Q: What does r2SCAN+rVV10, for the best-conducting or the mean polarisation give for InSbS2 in No. 166 (remark: above a zero of ε1 at 1.59 eV that is too damped to count)?
A: The energy ħω_pl of the lowest plasma resonance (highest-conductivity or mean polarisation) is 16.72 eV.

Q: What does r2SCAN, for the best-conducting or the mean polarisation give for D023-ZrGa3 in I4/mmm (remark: above a zero of ε1 at 0.96 eV that is too damped to count)?
A: The energy ħω_pl of the lowest plasma resonance (highest-conductivity or mean polarisation) is 15.24 eV.

Task: estimate the r2SCAN, for the best-conducting or the mean polarisation result for Sm9Ga4 in I4/m (remark: above a zero of ε1 at 0.10 eV that is too damped to count).
Answer: energy ħω_pl of the lowest plasma resonance (highest-conductivity or mean polarisation) 13.00 eV

Q: What does r2SCAN, for the best-conducting or the mean polarisation give for FeSiB in No. 63 (remark: above a zero of ε1 at 1.89 eV that is too damped to count)?
A: The energy ħω_pl of the lowest plasma resonance (highest-conductivity or mean polarisation) is 21.80 eV.

Task: estimate the r2SCAN, for the best-conducting or the mean polarisation result for La3Ni2Ga3 in No. 63.
Answer: energy ħω_pl of the lowest plasma resonance (highest-conductivity or mean polarisation) 12.87 eV

Task: estimate the r2SCAN, for the best-conducting or the mean polarisation result for Ca3Zn4Ge4 in No. 71 (remark: above a zero of ε1 at 0.67 eV that is too damped to count).
Answer: energy ħω_pl of the lowest plasma resonance (highest-conductivity or mean polarisation) 14.56 eV

Q: What does r2SCAN, for the best-conducting or the mean polarisation give for Hf3Fe8Ga in No. 160 (wavelength: 633, thickness: 10) (remark: above a zero of ε1 at 0.84 eV that is too damped to count)?
A: The energy ħω_pl of the lowest plasma resonance (highest-conductivity or mean polarisation) is 18.34 eV.

Q: What does r2SCAN+rVV10, for the best-conducting or the mean polarisation give for Ca3Mg2Ni13 in No. 166?
A: The energy ħω_pl of the lowest plasma resonance (highest-conductivity or mean polarisation) is 9.16 eV.

Q: What does r2SCAN, for the best-conducting or the mean polarisation give for Ca3ZnAl in Cmcm (remark: above a zero of ε1 at 4.05 eV that is too damped to count)?
A: The energy ħω_pl of the lowest plasma resonance (highest-conductivity or mean polarisation) is 10.55 eV.

Task: estimate the r2SCAN, for the best-conducting or the mean polarisation result for Cs3Au6Tl5 in No. 71.
Answer: energy ħω_pl of the lowest plasma resonance (highest-conductivity or mean polarisation) 6.98 eV

Q: What does r2SCAN, for the best-conducting or the mean polarisation give for Zr5Al3 in No. 140 (remark: above a zero of ε1 at 2.06 eV that is too damped to count)?
A: The energy ħω_pl of the lowest plasma resonance (highest-conductivity or mean polarisation) is 16.11 eV.

Task: estimate the r2SCAN, for the best-conducting or the mean polarisation result for Cu3Au-type Zr3In (remark: above a zero of ε1 at 0.58 eV that is too damped to count).
Answer: energy ħω_pl of the lowest plasma resonance (highest-conductivity or mean polarisation) 15.78 eV

Q: What does r2SCAN+rVV10, for the best-conducting or the mean polarisation give for Ti4TaC4 in No. 87 (remark: above a zero of ε1 at 0.88 eV that is too damped to count)?
A: The energy ħω_pl of the lowest plasma resonance (highest-conductivity or mean polarisation) is 21.94 eV.

Q: What does r2SCAN+rVV10, for the best-conducting or the mean polarisation give for Pd3Sn2Sb in Cmcm?
A: The energy ħω_pl of the lowest plasma resonance (highest-conductivity or mean polarisation) is 14.66 eV.

Q: What does r2SCAN, for the best-conducting or the mean polarisation give for HoNiCu4 in No. 65 (remark: above a zero of ε1 at 7.92 eV that is too damped to count)?
A: The energy ħω_pl of the lowest plasma resonance (highest-conductivity or mean polarisation) is 12.95 eV.

Task: estimate the r2SCAN, for the best-conducting or the mean polarisation result for Ca7Tl2AlO2 in No. 65 (remark: above a zero of ε1 at 0.94 eV that is too damped to count).
Answer: energy ħω_pl of the lowest plasma resonance (highest-conductivity or mean polarisation) 8.37 eV

Q: What does r2SCAN, for the best-conducting or the mean polarisation give for Ba2Bi3 in No. 71 (remark: above a zero of ε1 at 1.35 eV that is too damped to count)?
A: The energy ħω_pl of the lowest plasma resonance (highest-conductivity or mean polarisation) is 9.56 eV.

Task: estimate the r2SCAN, for the best-conducting or the mean polarisation result for Y3Ge7 in No. 65.
Answer: energy ħω_pl of the lowest plasma resonance (highest-conductivity or mean polarisation) 16.01 eV

Task: estimate the r2SCAN, for the best-conducting or the mean polarisation result for La2MgN2 in I4/mmm (remark: above a zero of ε1 at 2.78 eV that is too damped to count).
Answer: energy ħω_pl of the lowest plasma resonance (highest-conductivity or mean polarisation) 9.55 eV

Task: estimate the r2SCAN, for the best-conducting or the mean polarisation result for TaNb2WS8 in No. 44.
Answer: energy ħω_pl of the lowest plasma resonance (highest-conductivity or mean polarisation) 1.02 eV

Q: What does PBEsol, for the best-conducting or the mean polarisation give for Sr3Hg2 in No. 127 (wavelength: 555, thickness: 10)?
A: The energy ħω_pl of the lowest plasma resonance (highest-conductivity or mean polarisation) is 3.86 eV.

Task: estimate the PBEsol, for the best-conducting or the mean polarisation result for La8Ge5Te in I-4 (wavelength: 633, thickness: 10) (remark: above a zero of ε1 at 0.50 eV that is too damped to count).
Answer: energy ħω_pl of the lowest plasma resonance (highest-conductivity or mean polarisation) 13.03 eV

Task: estimate the r2SCAN, for the best-conducting or the mean polarisation result for CuZr4S8 in P3m1.
Answer: energy ħω_pl of the lowest plasma resonance (highest-conductivity or mean polarisation) 0.87 eV

Q: What does r2SCAN, for the best-conducting or the mean polarisation give for Co2TiSi in Fm-3m (remark: above a zero of ε1 at 0.62 eV that is too damped to count)?
A: The energy ħω_pl of the lowest plasma resonance (highest-conductivity or mean polarisation) is 20.31 eV.

Task: estimate the r2SCAN+rVV10, for the best-conducting or the mean polarisation result for CoHf6N4 in No. 63 (remark: above a zero of ε1 at 3.46 eV that is too damped to count).
Answer: energy ħω_pl of the lowest plasma resonance (highest-conductivity or mean polarisation) 19.01 eV

Task: estimate the r2SCAN+rVV10, for the best-conducting or the mean polarisation result for Ti2Sn in No. 194 (remark: above a zero of ε1 at 1.47 eV that is too damped to count).
Answer: energy ħω_pl of the lowest plasma resonance (highest-conductivity or mean polarisation) 16.61 eV

Q: What does r2SCAN, for the best-conducting or the mean polarisation give for CaNiRuB2 in No. 15 (remark: above a zero of ε1 at 0.87 eV that is too damped to count)?
A: The energy ħω_pl of the lowest plasma resonance (highest-conductivity or mean polarisation) is 14.55 eV.

Task: estimate the r2SCAN+rVV10, for the best-conducting or the mean polarisation result for Sc2N in No. 166 (remark: above a zero of ε1 at 2.47 eV that is too damped to count).
Answer: energy ħω_pl of the lowest plasma resonance (highest-conductivity or mean polarisation) 12.66 eV

Q: What does r2SCAN, for the best-conducting or the mean polarisation give for La2CoSn4 in No. 38 (remark: above a zero of ε1 at 0.53 eV that is too damped to count)?
A: The energy ħω_pl of the lowest plasma resonance (highest-conductivity or mean polarisation) is 13.13 eV.

Task: estimate the r2SCAN, for the best-conducting or the mean polarisation result for YCoGa2 in No. 65 (remark: above a zero of ε1 at 0.28 eV that is too damped to count).
Answer: energy ħω_pl of the lowest plasma resonance (highest-conductivity or mean polarisation) 14.43 eV

Q: What does PBEsol, for the best-conducting or the mean polarisation give for NbPSe in No. 71 (wavelength: 555, thickness: 200) (remark: above a zero of ε1 at 0.70 eV that is too damped to count)?
A: The energy ħω_pl of the lowest plasma resonance (highest-conductivity or mean polarisation) is 20.17 eV.